Simulation summary

* TiPb₂O₄ (Pnma, orthorhombic): r2SCAN electrons per atom (filled shells, O 2p) 4.9, band centre from the valence band top (filled shells, O 2p) -2.51 eV
* CuSi (Pnma, orthorhombic): r2SCAN electrons per atom (filled shells, Cu 3d) 9.7, band centre from the Fermi level (filled shells, Cu 3d) -3.81 eV, electrons per atom (filled shells, Si 3p) 3.1, band centre from the Fermi level (filled shells, Si 3p) -4.52 eV
* C13H14AgClN2O4S2 (P-1): r2SCAN+rVV10 electrons per atom (filled shells, N 2p) 3.5, band centre from the valence band top (filled shells, N 2p) -5.01 eV, electrons per atom (filled shells, H 1s) 0.7, band centre from the valence band top (filled shells, H 1s) -6.13 eV, electrons per atom (filled shells, S 3p) 3.9, band centre from the valence band top (filled shells, S 3p) -3.11 eV
* V4O5F7 (P1): r2SCAN+U electrons per atom (filled shells, V 3d) 2.8, band centre from the valence band top (filled shells, V 3d) -3.90 eV, electrons per atom (filled shells, O 2p) 4.6, band centre from the valence band top (filled shells, O 2p) -3.70 eV, electrons per atom (filled shells, F 2p) 5.6, band centre from the valence band top (filled shells, F 2p) -4.49 eV
* Na₅B₂P₃O₁₃ (P2₁, monoclinic): r2SCAN electrons per atom (filled shells, B 2p) 1.1, band centre from the valence band top (filled shells, B 2p) -6.27 eV, electrons per atom (filled shells, P 3p) 1.1, band centre from the valence band top (filled shells, P 3p) -4.98 eV, electrons per atom (filled shells, O 2p) 5.0, band centre from the valence band top (filled shells, O 2p) -2.74 eV
* NpTe (Fm-3m, cubic): r2SCAN+rVV10 electrons per atom (filled shells, Np 6d) 2.3, electrons per atom (filled shells, Np 5f) 4.3, band centre from the Fermi level (filled shells, Np 5f) -1.33 eV, electrons per atom (filled shells, Te 5s) 1.5, band centre from the Fermi level (filled shells, Te 5s) -12.34 eV, electrons per atom (filled shells, Te 5p) 4.2
* Ga₄Pt₆Ba (P-6m2, hexagonal): r2SCAN electrons per atom (filled shells, Ga 4p) 2.2, band centre from the Fermi level (filled shells, Ga 4p) -4.31 eV
* RhCs₂OCl₅ (Cmcm, orthorhombic): r2SCAN+rVV10 electrons per atom (filled shells, Cl 3p) 5.5, band centre from the valence band top (filled shells, Cl 3p) -1.40 eV